When GaCo2Ge (Fm-3m, cubic) is calculated with revTPSS, the V/N is 11.6 Å3/atom.